Calculated properties

r2SCAN predicts that Mn₂V₃ (space group P4/mmm, no. 123) has a σ_abs/V for a small spherical nanoparticle in water at λ = 400–700 nm of 9.7 μm²/μm³ and a σ_abs/V for a small spherical nanoparticle in water at λ = 700–1350 nm of 5.4 μm²/μm³.

r2SCAN predicts that SiY₂Zn₁₆ (space group R3m, no. 160) has a σ_abs/V for a small spherical nanoparticle in water at λ = 400–700 nm of 8.0 μm²/μm³ and a σ_abs/V for a small spherical nanoparticle in water at λ = 700–1350 nm of 4.0 μm²/μm³.

r2SCAN gives Nb₂RuSi₂ (space group P4/mbm, no. 127) a σ_abs/V for a small spherical nanoparticle in water at λ = 400–700 nm of 7.7 μm²/μm³ and a σ_abs/V for a small spherical nanoparticle in water at λ = 700–1350 nm of 3.2 μm²/μm³.

r2SCAN gives Ca₃La₂Rh₂ (space group C2/m, no. 12) a σ_abs/V for a small spherical nanoparticle in water at λ = 400–700 nm of 22 μm²/μm³ and a σ_abs/V for a small spherical nanoparticle in water at λ = 700–1350 nm of 6.8 μm²/μm³.

r2SCAN gives La₂Zn₂Zr₃ (space group R3m, no. 160) a σ_abs/V for a small spherical nanoparticle in water at λ = 400–700 nm of 13 μm²/μm³ and a σ_abs/V for a small spherical nanoparticle in water at λ = 700–1350 nm of 3.9 μm²/μm³.

r2SCAN predicts that Al₄Cr₂Sc (space group I4/mmm, no. 139) has a σ_abs/V for a small spherical nanoparticle in water at λ = 400–700 nm of 11 μm²/μm³ and a σ_abs/V for a small spherical nanoparticle in water at λ = 700–1350 nm of 4.2 μm²/μm³.

r2SCAN gives Fe₂GaInIr₂Ti₂ (space group P4̄m2, no. 115) a σ_abs/V for a small spherical nanoparticle in water at λ = 400–700 nm of 10 μm²/μm³ and a σ_abs/V for a small spherical nanoparticle in water at λ = 700–1350 nm of 5.0 μm²/μm³.

r2SCAN gives PtY (space group Cmcm, no. 63) a σ_abs/V for a small spherical nanoparticle in water at λ = 400–700 nm of 16 μm²/μm³ and a σ_abs/V for a small spherical nanoparticle in water at λ = 700–1350 nm of 8.2 μm²/μm³.

r2SCAN predicts that Al₈Ca₃ (space group Immm, no. 71) has a σ_abs/V for a small spherical nanoparticle in water at λ = 400–700 nm of 13 μm²/μm³ and a σ_abs/V for a small spherical nanoparticle in water at λ = 700–1350 nm of 5.4 μm²/μm³.

r2SCAN predicts that AsSc₂ (space group P6̄2m, no. 189) has a σ_abs/V for a small spherical nanoparticle in water at λ = 400–700 nm of 17 μm²/μm³ and a σ_abs/V for a small spherical nanoparticle in water at λ = 700–1350 nm of 5.6 μm²/μm³.

r2SCAN gives C₃GeZr₄ (space group P6₃/mmc, no. 194) a σ_abs/V for a small spherical nanoparticle in water at λ = 400–700 nm of 16 μm²/μm³ and a σ_abs/V for a small spherical nanoparticle in water at λ = 700–1350 nm of 5.5 μm²/μm³.

r2SCAN gives C15 NpFe2 (space group Fd-3m) a σ_abs/V for a small spherical nanoparticle in water at λ = 400–700 nm of 11 μm²/μm³ and a σ_abs/V for a small spherical nanoparticle in water at λ = 700–1350 nm of 3.2 μm²/μm³.

r2SCAN gives VMo2Si (space group Ama2) a σ_abs/V for a small spherical nanoparticle in water at λ = 400–700 nm of 8.3 μm²/μm³ and a σ_abs/V for a small spherical nanoparticle in water at λ = 700–1350 nm of 3.1 μm²/μm³.

r2SCAN gives Mg6Rh5Sn (space group Immm) a σ_abs/V for a small spherical nanoparticle in water at λ = 400–700 nm of 24 μm²/μm³ and a σ_abs/V for a small spherical nanoparticle in water at λ = 700–1350 nm of 4.0 μm²/μm³.

r2SCAN predicts that Ni₂SnTi₂ (space group P4₂/mnm, no. 136) has a σ_abs/V for a small spherical nanoparticle in water at λ = 400–700 nm of 12 μm²/μm³ and a σ_abs/V for a small spherical nanoparticle in water at λ = 700–1350 nm of 3.3 μm²/μm³.

r2SCAN predicts that CaPd14Bi (space group P4/mmm) has a σ_abs/V for a small spherical nanoparticle in water at λ = 400–700 nm of 19 μm²/μm³ and a σ_abs/V for a small spherical nanoparticle in water at λ = 700–1350 nm of 3.9 μm²/μm³.